Calculated properties

Within SevenNet-0 (machine-learned potential), SrYAgSe₃ (#63) is found to have an energy of formation of -1.53 eV/atom.
Within PBEsol+D3(BJ), HgZn₃Se₂Te₂ (#8) is found to have a volume of 25.8 Å³/atom.
Within SevenNet-0 (machine-learned potential), ordered PbSe₀.₈Te₀.₂ (#12) (ε = +1.5% along [001], all other strain components zero) is found to have a lowest optical phonon at the zone centre (negative if imaginary) of 29.04 cm⁻¹.
La3BiSe3 (C2/m) was studied in GAM, where its energy of formation equals -1.35 eV/atom.
GaAl3As2PSb (Cm) was studied in GFN1-xTB (tight binding), where its shear modulus (Hill average) equals 26.55 GPa, its Young's modulus (Hill average) equals 69.39 GPa, its highest zone-centre vibration of the computed cell equals 382.8 cm⁻¹, its energy of mixing from GaAl3P3Sb and GaAl3As3Sb in the R3m structure equals -8.847 meV/atom, its Poisson's ratio (Hill average) equals 0.307 and its Vickers hardness (empirical estimate) equals 4.010 GPa.
VO₂ (#225) was studied in rSCAN, where its net moment equals 0.33 μB/atom.
K₂LiScI₂Br₄ (#87) was studied in DFT-LDA (remark: doubtful: it includes the strain energy of another functional's geometry), where its energy of mixing from K2LiScBr6 and K2LiScI6 in the I4/m structure equals -3.396 meV/atom.
Within GGA-PBEsol, PtZn₂Cu₄ (#139) is found to have an energy of formation of -0.12 eV/atom.